First-principles data

RPBE//rev-vdW-DF2 run on reaction hfac* → CHC(CF3)O* + CF3CO* on Ir(100), hfac: hexafluoroacetylacetonate finished: activation barrier from the adsorbed reactant = 0.50 eV